N₂H₄(a) → NH₂NH(a) + H(a) on Rh(111) precovered with 1.3 hexafluoroacetylacetonato ligands/nm² (1.57 nm² cell, hfac: hexafluoroacetylacetonate) was studied in harmonic transition-state theory on optB88-vdW//rev-vdW-DF2 (remark: the same calculation in rev-vdW-DF2 missed its lab check on clean surfaces' barriers; any barrier to entering the layer is left out), where its common logarithm of the reaction probability per surface collision from the gas phase at 300 °C, layer blocking not included equals 0.0. Within harmonic transition-state theory on optB88-vdW//rev-vdW-DF2, the reaction Ti(CH3)2Cp2* → Ti(cyclo[CCHCHCHCH])(CH3)2(Cp)* + H* on Si-terminated C54-TiSi2(111) precovered with 8.8 Cl per nm² (slab area 1.82 × 10⁻¹⁴ cm² per cell) (remark: the same calculation in rev-vdW-DF2 missed its lab check on clean surfaces' barriers; the barrier may be far too high, as the path may not begin at the reactant's lowest pose; the surface itself rearranges; counts from the reactant's rearranged layer; the top may be too high, as its layer is in a higher form than the reactant's; may include a further rebuilding of the surface; may be too fast, as any rise to the separated fragments isn't counted) is found to have a common logarithm of the reaction probability per surface collision from the gas phase at 300 °C, layer blocking not included of -21.2. Within harmonic transition-state theory on optB88-vdW//rev-vdW-DF2, the reaction CH3CH2OH* → CH3CHOH* + H* on Ir(111) precovered with 1.9 (MeCp) per nm² (1.61 nm² cell) (remark: the same calculation in rev-vdW-DF2 missed its lab check on clean surfaces' barriers; any barrier to entering the layer is left out) is found to have a common logarithm of the reaction probability per surface collision from the gas phase at 300 °C, layer blocking not included of -3.0. the reaction NH3* → NH2* + H* on Ru(10-15) precovered with 1.8 acac per nm² (1.69 nm² cell, acac: acetylacetonate) was studied in harmonic transition-state theory on r²SCAN+rVV10//rev-vdW-DF2 (remark: the same calculation in rev-vdW-DF2 missed its lab check on clean surfaces' barriers; any barrier to entering the layer is left out), where its common logarithm of the reaction probability per surface collision from the gas phase at 300 °C, layer blocking not included equals 0.0.